Calculated properties

When Ta-site Fe (Fe_Ta) in B-tantalum pentoxide is calculated with HSE, the shortest Fe–O bond length, q = +1 is 1.65 Å, the displacement of Fe from the lattice site in charge state +1 is 0.23 Å, the shortest Fe–O bond length, q = -1 is 1.93 Å, the displacement of Fe from the lattice site in charge state -1 is 0.15 Å, the shortest Fe–O bond length, q = -2 is 1.86 Å and the displacement of Fe from the lattice site in charge state -2 is 0.01 Å.